We ran r2SCAN meta-GGA on gold interstitial at the 90° Shockley partial in Si [#227] (Burgers vector 1/6⟨112⟩, line along ⟨110⟩, glide plane (111), core structure: glide set, with the single-period reconstruction, one defect per 15.4 Å of line) (remark: this method missed its lab check; the clean core has a lower form, which was corrected for) and found that its binding energy to the dislocation (positive = attractive) at a Fermi level 0.08 eV above the VBM is 1.51 eV and its binding energy to the dislocation (positive = attractive) at a Fermi level 0.59 eV above the VBM is 1.91 eV.